Relaxed structures from a DFT study of these cases:
- bulk polar (Pca21) Hf0.5Zr0.5O2; ordered alloy, stress-free
- bulk fluorite-type CoSi2; stress-free
- a shorted capacitor of polar (Pca21) Hf0.5Zr0.5O2 (001) between Si-ended CoSi2(001) electrodes; 8 cation planes thick, ordered alloy, fluorite-type CoSi2 strained to fit the film, abrupt single-domain model

They can include metastable forms, forms that only their symmetry keeps from distorting, and reference structures, such as a clean host or a free molecule. Many lattices were held, and may come from another functional. Learned potentials proposed many of the starting structures, and made any amorphous part.

A periodic stack of film and electrode (6 Co, 8 Hf, 34 O, 16 Si and 8 Zr atoms), relaxed in r2SCAN+rVV10 with its third lattice vector free:
72
Lattice="0.0015 5.0351 0 -5.2453 0 0 0.0623 -0.0499 31.3852" pbc="T T T"
O -1.883 0.931 0.658
O -4.514 1.61 0.673
O -1.21 3.591 1.238
O -3.856 3.989 1.237
Hf -5.062 2.617 2.489
Zr -2.442 4.979 2.492
O -0.678 0.929 3.215
O -3.311 1.644 3.195
O -1.38 3.599 3.759
O -4.023 3.988 3.762
Zr -2.779 2.615 5.029
Hf -0.157 4.951 5.024
O -1.917 0.899 5.72
O -4.545 1.611 5.748
O -1.204 3.587 6.294
O -3.848 3.981 6.293
Hf -5.067 2.621 7.555
Zr -2.446 4.966 7.56
O -0.684 0.93 8.281
O -3.312 1.641 8.255
O -1.379 3.596 8.824
O -4.023 3.988 8.826
Zr -2.779 2.613 10.093
Hf -0.158 4.952 10.088
O -1.913 0.903 10.79
O -4.541 1.606 10.817
O -1.203 3.588 11.356
O -3.847 3.978 11.355
Hf -5.072 2.62 12.619
Zr -2.452 4.971 12.624
O -3.321 1.633 13.336
O -0.692 0.942 13.363
O -1.387 3.605 13.884
O -4.032 3.984 13.886
Zr -2.792 2.632 15.167
Hf -0.173 4.939 15.163
O -1.887 0.925 15.905
O -4.511 1.584 15.943
O -1.263 3.559 16.408
O -3.909 4.008 16.408
Hf -5.033 2.629 17.704
Zr -2.415 4.979 17.711
O -3.987 1.043 18.649
O -1.354 1.549 18.636
O -3.492 3.526 18.78
O -0.855 4.078 18.779
Si -4.122 0.898 20.376
Si -1.496 1.689 20.366
Si -3.3 3.382 20.462
Si -0.674 4.24 20.461
Co -2.413 0.041 21.56
Co -5.036 2.547 21.565
Si -3.739 1.283 23.031
Si -1.115 1.305 23.038
Si -1.101 3.815 23.045
Si -3.72 3.809 23.051
Co -5.045 0.047 24.429
Co -2.422 2.54 24.43
Si -3.727 1.296 25.825
Si -1.109 1.287 25.825
Si -3.74 3.808 25.773
Si -1.112 3.807 25.778
Co -2.429 -0.01 27.23
Co -5.049 2.582 27.232
Si -1.226 3.694 28.471
Si -3.859 3.926 28.476
Si -0.95 1.156 28.565
Si -3.577 1.412 28.558
O -1.33 3.667 30.147
O -3.953 3.918 30.152
Zr -2.715 2.584 31.339
Hf -0.089 4.887 31.376

A periodic stack of film and electrode (6 Co, 8 Hf, 34 O, 16 Si and 8 Zr atoms), relaxed in r2SCAN+rVV10 with its third lattice vector free:
72
Lattice="0.0015 5.0351 0 -5.2453 0 0 -2.0906 0.0063 31.2078" pbc="T T T"
O -1.859 0.933 0.678
O -4.493 1.565 0.704
O -1.231 3.558 1.21
O -3.878 3.994 1.21
Hf -5.072 2.599 2.49
Zr -2.451 4.989 2.493
O -0.689 0.924 3.215
O -3.315 1.646 3.19
O -1.387 3.597 3.741
O -4.031 3.987 3.744
Zr -2.782 2.617 5.033
Hf -5.408 4.949 5.026
O -1.926 0.892 5.701
O -4.554 1.619 5.726
O -1.211 3.582 6.284
O -3.856 3.987 6.283
Hf -5.068 2.623 7.553
Zr -2.447 4.966 7.56
O -0.676 0.918 8.248
O -3.303 1.655 8.223
O -1.373 3.589 8.815
O -4.018 3.996 8.816
Zr -2.785 2.611 10.087
Hf -5.409 4.955 10.08
O -1.935 0.882 10.742
O -4.563 1.632 10.765
O -1.216 3.58 11.348
O -3.861 3.992 11.347
Hf -5.063 2.63 12.606
Zr -2.442 4.956 12.616
O -3.284 1.669 13.243
O -5.9 0.9 13.27
O -1.357 3.577 13.882
O -4.004 4.001 13.883
Zr -2.788 2.584 15.123
Hf -5.417 4.973 15.118
O -1.944 0.862 15.732
O -4.568 1.648 15.772
O -1.238 3.566 16.447
O -3.886 4.004 16.445
Hf -5.005 2.728 17.666
Zr -2.39 4.841 17.698
O -6.242 1.215 18.291
O -3.635 1.344 18.295
Si -6.302 1.235 20.02
Si -3.643 1.237 20.025
Si -6.292 3.763 19.954
Si -3.701 3.772 19.956
Co -4.989 0.027 21.282
Co -2.365 2.499 21.275
Si -6.297 1.265 22.734
Si -3.677 1.264 22.733
Si -6.298 3.781 22.701
Si -3.67 3.782 22.702
Co -2.363 0.004 24.104
Co -4.984 2.524 24.103
Si -6.294 3.783 25.434
Si -3.674 3.782 25.44
Si -6.298 1.265 25.457
Si -3.674 1.265 25.451
Co -2.363 2.555 26.948
Co -4.984 5.009 26.948
Si -6.315 1.263 28.216
Si -3.683 1.268 28.218
Si -6.298 3.788 28.189
Si -3.666 3.791 28.19
O -2.381 1.024 29.379
O -5.005 1.524 29.358
O -6.273 3.804 29.876
O -3.644 3.782 29.878
Zr -4.886 2.651 31.201
Hf -2.261 4.909 31.193
